Simulation summary

## RbSrCl3 (P4/mbm)
PBEsol+D3(BJ) results
elastic constant C44: 7.62 GPa
Poisson's ratio (Hill average): 0.350
longitudinal speed of sound in a polycrystal: 3.679 km/s
transverse speed of sound in a polycrystal: 1.769 km/s
elastic Debye temperature: 187.4 K

## NiCuAl (I4mm)
GGA-PBEsol results
elastic constant C44: 116.9 GPa

## Ta3Ge2 (P4/mbm)
PET-MAD-S 1.6 (machine-learned potential) results
elastic constant C44: 98.68 GPa
Poisson's ratio (Hill average): 0.314
longitudinal speed of sound in a polycrystal: 4.445 km/s
transverse speed of sound in a polycrystal: 2.313 km/s
elastic Debye temperature: 303.3 K

## Ca2HFCl2 (P-4m2)
rVV10 results
elastic constant C44: 33.83 GPa
Poisson's ratio (Hill average): 0.279
longitudinal speed of sound in a polycrystal: 5.732 km/s
transverse speed of sound in a polycrystal: 3.173 km/s
elastic Debye temperature: 409.3 K

## RbVN2 (Fd-3m)
vdW-DF3-opt1 results
elastic constant C44: 52.26 GPa
Poisson's ratio (Hill average): 0.351

## K5CuBi2 (R-3m)
PET-OMat-S (machine-learned potential) results
elastic constant C44: 2.79 GPa
highest zone-centre vibration of the computed cell: 197.1 cm⁻¹
Poisson's ratio (Hill average): 0.316

## Ba2MgS2I2 (I4/mmm)
PET-MAD-S 1.6 (machine-learned potential) results
elastic constant C44: 13.11 GPa
Poisson's ratio (Hill average): 0.259
longitudinal speed of sound in a polycrystal: 3.571 km/s
transverse speed of sound in a polycrystal: 2.036 km/s
elastic Debye temperature: 211.9 K

## TiSnPtS6 (R3)
SevenNet-0+D3(BJ) (machine-learned potential) results
remark: doubtful: it relaxed to a cell whose proportions differ from the given one's by over 8%
elastic constant C44: 4.38 GPa
Poisson's ratio (Hill average): 0.363

## AgIn4 (I4/mmm)
MACE-MPA-0 (machine-learned potential) results
elastic constant C44: 3.50 GPa
Poisson's ratio (Hill average): 0.433
longitudinal speed of sound in a polycrystal: 2.459 km/s
transverse speed of sound in a polycrystal: 0.844 km/s
elastic Debye temperature: 97.92 K

## NbAl2W12 (I4/m)
SevenNet-l3i5 (machine-learned potential) results
elastic constant C44: 89.57 GPa
highest zone-centre vibration of the computed cell: 318.0 cm⁻¹
energy of mixing from AlW4 and NbW4 in the I4/m structure: -6.954 meV/atom
Poisson's ratio (Hill average): 0.371
longitudinal speed of sound in a polycrystal: 4.847 km/s
transverse speed of sound in a polycrystal: 2.198 km/s

## GeS2 (P42/nmc)
r2SCAN+D3(BJ) results
elastic constant C44: 4.45 GPa

## Y4InSnC2 (P-6m2)
PET-OMAD-S (machine-learned potential) results
elastic constant C44: 35.47 GPa
Poisson's ratio (Hill average): 0.273
longitudinal speed of sound in a polycrystal: 4.565 km/s
transverse speed of sound in a polycrystal: 2.551 km/s
elastic Debye temperature: 302.0 K

## Co4Pd (R-3m)
SevenNet-l3i5 (machine-learned potential) results
elastic constant C44: 63.52 GPa
Poisson's ratio (Hill average): 0.333
longitudinal speed of sound in a polycrystal: 5.569 km/s
transverse speed of sound in a polycrystal: 2.784 km/s
elastic Debye temperature: 405.8 K

## Cs2AlH5 (P4/mmm)
DFT-LDA results
elastic constant C44: 27.26 GPa
Poisson's ratio (Hill average): 0.192
longitudinal speed of sound in a polycrystal: 3.779 km/s
transverse speed of sound in a polycrystal: 2.333 km/s
elastic Debye temperature: 293.8 K

## PtPd2Ag3 (P-3m1)
PET-OMat-S (machine-learned potential) results
elastic constant C44: 34.08 GPa
Poisson's ratio (Hill average): 0.362

## SnPtGe (F-43m)
GGA-PBEsol results
elastic constant C44: 14.13 GPa
Poisson's ratio (Hill average): 0.427
longitudinal speed of sound in a polycrystal: 3.652 km/s
transverse speed of sound in a polycrystal: 1.300 km/s
elastic Debye temperature: 161.2 K

## Al2PbBr6 (R3)
rev-vdW-DF2 results
elastic constant C44: 3.88 GPa
highest zone-centre vibration of the computed cell: 464.4 cm⁻¹
Poisson's ratio (Hill average): 0.283
hole mass (harmonic mean over directions): 1.273 m_e

## Pb2CdS2Se (I4/mmm)
PET-OMat-S (machine-learned potential) results
elastic constant C44: 14.32 GPa
Poisson's ratio (Hill average): 0.303

## Na3LiB4C4 (P-6m2)
GGA-PBEsol results
elastic constant C44: 43.07 GPa
highest zone-centre vibration of the computed cell: 1096 cm⁻¹
Poisson's ratio (Hill average): 0.194

## Pd4Bi3 (I4/mmm)
MACE-MPA-0 (machine-learned potential) results
elastic constant C44: 16.92 GPa
Poisson's ratio (Hill average): 0.402
longitudinal speed of sound in a polycrystal: 3.127 km/s
transverse speed of sound in a polycrystal: 1.264 km/s
elastic Debye temperature: 155.4 K

## GaAl3As3Sb (P3m1)
MACE-MPA-0 (machine-learned potential) results
elastic constant C44: 26.12 GPa
Poisson's ratio (Hill average): 0.307
Vickers hardness (empirical estimate): 4.559 GPa
longitudinal speed of sound in a polycrystal: 5.116 km/s
transverse speed of sound in a polycrystal: 2.701 km/s
elastic Debye temperature: 307.7 K

## Zn12In (I4/mmm)
PET-OMat-S (machine-learned potential) results
remark: doubtful: it relaxed to a cell whose proportions differ from the given one's by over 8%
elastic constant C44: 12.63 GPa
Poisson's ratio (Hill average): 0.417

## YIrPtSi2 (P4/nmm)
PET-MAD-S 1.6 (machine-learned potential) results
elastic constant C44: 50.61 GPa
Poisson's ratio (Hill average): 0.322
longitudinal speed of sound in a polycrystal: 4.713 km/s
transverse speed of sound in a polycrystal: 2.416 km/s
elastic Debye temperature: 314.6 K

## WNi2 (P6/mmm)
MACE-MPA-0 (machine-learned potential) results
elastic constant C44: 65.94 GPa
Poisson's ratio (Hill average): 0.337
longitudinal speed of sound in a polycrystal: 5.441 km/s
transverse speed of sound in a polycrystal: 2.699 km/s
elastic Debye temperature: 389.9 K